First-principles data

crystal; functional; remark; result
Sb₂AsS₂(20-1) covered by BeTe(110); r²SCAN+rVV10; -; "work of interfacial separation 0.265 J/m^2; shortest interatomic distance across the interface 3.48 Å; interface dipole Δ -0.305 eV"
F-43m AlSb(100) on I4/mcm SrS2(001); r²SCAN+rVV10; -; "work of interfacial separation 2.01 J/m^2; shortest interatomic distance across the interface 2.19 Å; interface dipole Δ -0.778 eV"
P63/mmc InGaO3(0001) on P63/mmc GaSe(0001); r²SCAN+rVV10; -; "work of interfacial separation 0.273 J/m^2; shortest interatomic distance across the interface 3.17 Å; interface dipole Δ -0.782 eV"
MgO(100) covered by rhombohedral GeTe(11-20); r²SCAN+rVV10; -; "work of interfacial separation 0.358 J/m^2; shortest interatomic distance across the interface 3.20 Å; interface dipole Δ 0.141 eV"
LaMg₂(111) covered by LaRh₂(111); r²SCAN+rVV10; -; "work of interfacial separation 2.70 J/m^2; shortest interatomic distance across the interface 2.46 Å; contact potential difference -0.0509 eV"
ScAl₃(100) covered by WC(10-10); r²SCAN+rVV10; -; "work of interfacial separation 4.30 J/m^2; shortest interatomic distance across the interface 2.14 Å; contact potential difference 1.04 eV"
I4/mmm Ca4Bi2O(001) on F-43m GaN(110); r²SCAN+rVV10; -; "work of interfacial separation 1.55 J/m^2; shortest interatomic distance across the interface 2.32 Å; interface dipole Δ -0.540 eV"
CsF(100) covered by cubic CdS(100); r²SCAN+rVV10; -; "work of interfacial separation 0.535 J/m^2; shortest interatomic distance across the interface 2.27 Å; interface dipole Δ 1.91 eV"
two-layer MoCoTeO₆; r²SCAN+rVV10; -; "interlayer separation energy 0.542 J/m^2; tangential interface stiffness (K_t) 47.4 GPa/nm; spacing between the closest atomic planes of the two layers 1.27 Å"
MgF₂(100) covered by CaPtO₃(010); r²SCAN+rVV10; -; "work of interfacial separation 1.28 J/m^2; shortest interatomic distance across the interface 1.95 Å; interface dipole Δ -2.76 eV"
Pnnm InS(010) on P42/mnm TiO2(100); r²SCAN+rVV10; -; "work of interfacial separation 0.906 J/m^2; shortest interatomic distance across the interface 2.18 Å; interface dipole Δ 0.581 eV"
Pb₂ZrTiO₆(110) [perovskite (100)] covered by CoGa(110); r²SCAN+rVV10; this method failed a lab check: work of separation; work of interfacial separation 1.26 J/m^2